Simulation summary

[G0W0 from r²SCAN] Cs₂GeSb₂ (C2/c), start: r²SCAN: minimum direct G0W0 band gap (r2SCAN starting point) = 1.54 eV, energy difference between the lowest direct and fundamental quasiparticle gaps (G₀W₀, r²SCAN starting point) = 0.17 eV
[DFT-PBEsol] HfCu₆Ga₂Al₂Ge₂ (Immm): incompressibility = 128 GPa
[DFT-r2SCAN] Mn2FeNiAl4 (C2/m): incompressibility = 119 GPa
[the study of adsorption in HSE06 (starting from r²SCAN's structures)] AuHf₃₀SbC₁₅TeBr₂₈(001) (Cm): hybrid-DFT (HSE06) adsorption energy for *H = 0.03 eV, OH adsorption energy (HSE06) = -0.14 eV, ΔE_ads(H) − ΔE_ads(OH) (HSE06) = 0.17 eV
[DFT-PBEsol] Zr2Sn (P63/mmc), interstitial O: binding energy of a single interstitial O atom = 3.10 eV, partial atomic volume of a single added O atom = 11.1 Å³, M_tot(host cell + one O atom) − M_tot(host cell) = 0.00 μB
[HSE06, as a correction to r²SCAN+U] CaYNiTaO₆(001) (P2₁), against: GaAs (remark: from the mean of two faces 1.5 eV apart; about 1.6 eV more on a face of like energy): IP_HSE06 = 6.08 eV, electron affinity χ calculated with HSE06 = 0.90 eV
[DFT-r2SCAN] Sr₃Al₁₀Si₂ (I4/mmm): mass density = 3.03 g/cm^3, energy relative to competing phases = 29 meV per atom, atomisation energy per atom = 3.64 eV/atom, DOS(EF) = 0.29 per eV per atom
[r²SCAN+rVV10] Ba₇S₃F₈ (R3̄m): mass density = 4.69 g/cm^3, energy relative to competing phases = 14 meV per atom, atomisation energy per atom = 5.37 eV/atom
[r²SCAN+rVV10] Tl3In2AlSe6 (I4/mcm): cell volume per atom = 27.3 A^3/atom
[HSE06, as a correction to r²SCAN+rVV10] KMo₂O₄F₅(100) (Pmn2₁): IP_HSE06 = 10.13 eV, HSE06 electron affinity of the most stable surface = 5.65 eV
[DFT-r2SCAN] NdRuHgSi(001) (P4/nmm): E_surf = 0.49 J m-2
[DFT-r2SCAN] CeTaC₂(001) (Pnma): E_surf = 2.02 J m-2
[DFT-HSE06] RuSiAsP (Pnma): K_HSE06 = 163 GPa, shear modulus calculated with the HSE06 hybrid functional = 121 GPa, modulus of elasticity (HSE06) = 291 GPa
[the study of adsorption in HSE06+D4 (starting from r²SCAN's structures)] V₂Ga₂C(0001) (P6₃/mmc): HSE06+D4 adsorption energy of oxygen = -0.44 eV
[r²SCAN+rVV10] PbCdZn₄BeIn₈Se₂₀ (P1): incompressibility = 39 GPa
[DFT-r2SCAN] ordered TlGaSe₁.₅S₀.₅ (Fmm2): optical dielectric constant calculated with r2SCAN = 7.90